First-principles data

With HSE, we obtain for a F-for-O substitution in haydeeite (MgH$_{6}$Cu$_{3}$O$_{6}$Cl$_{2}$) (1 of 18 replaced) a substitution energy of 0.23 eV.

Calculations on a C-for-B substitution in cubic Ta$_{2}$Co$_{6}$B (Fm-3m, #225) (1 of 4 replaced) with AM05 yield a density of states within about 0.4 eV of the Fermi level of 0.585 states/eV per atom, a spin polarisation near the Fermi level of -8.73 %, a net spin moment of the cell of 1.804 μB and a largest spin moment on one atom of 0.104 μB.

Calculations on monoclinic Co$_{4}$Ni$_{3}$Ag (P2/m, #10) with GGA-PBEsol yield a density of states within about 0.4 eV of the Fermi level of 1.137 states/eV per atom, a spin polarisation near the Fermi level of -70.10 % and a largest spin moment on one atom of 1.760 μB.

With HISS, we obtain for tetragonal SmBi$_{2}$O$_{4}$Br (P4/mmm, #123) a largest spin moment on one atom of 4.952 μB.

Calculations on hexagonal PbGe$_{4}$O$_{9}$ (P-6c2, #188) with r²SCAN yield a mean electron effective mass of 0.77 electron masses.

With MACE-MPA-0+D3(BJ) (machine-learned potential), we obtain for a two-dimensional structure of monoclinic ScTaO$_{4}$ (P2/m, #10) (number of layers: 2) a cleavage energy of 0.38 J/m².

Calculations on the hexagonal YVN$_{2}$(11-20) surface (P6$_{3}$/mmc, #194) (d$_{slab}$ = 6.1 Å) with optPBE-vdW (remark: doubtful) yield a work function of 2.76 eV.

With GGA-PBEsol, we obtain for a Mg-for-Sn substitution in hexagonal PtCuZn$_{3}$Sn$_{2}$ (P6$_{3}$/mmc, #194) (1 of 12 replaced) (remark: doubtful) a substitution energy of -0.63 eV.

Calculations on rhombohedral Mn$_{2}$Fe$_{3}$Ge$_{3}$ (R-3m, #166) with rVV10 (remark: doubtful) yield a transverse speed of sound in a polycrystal of 3.431 km/s and an elastic Debye temperature of 497.1 K.

With GGA-PBEsol, we obtain for the (110) surface of Fe4NiAl5 (P4/mmm) (8.1 Å film) a work function of 4.69 eV.

Calculations on a Mo-for-Ta substitution in trirutile Ta$_{2}$VO$_{6}$ (1 of 8 replaced) with HSE (remark: not the ground state; doubtful) yield a calculated widest gap near the Fermi level of 0.606 eV, a calculated gap between filled and empty levels of 0.606 eV, a net spin moment of the cell of 8.999 μB and a largest spin moment on one atom of 2.520 μB.

Calculations on orthorhombic Ag$_{2}$Cu$_{3}$NiSn$_{2}$ (Pmm2, #25) with r²SCAN yield a lattice constant a of 4.420 Å, a lattice constant b of 5.509 Å and a lattice constant c of 5.056 Å.